Simulation summary

[r2SCAN+rVV10] glassy Te62Sb24Ge14 (remark: a learned potential made the glass; this method failed its lab check; its conductivities tend to be low): κAF(600 K) = 0.153 W m-1 K-1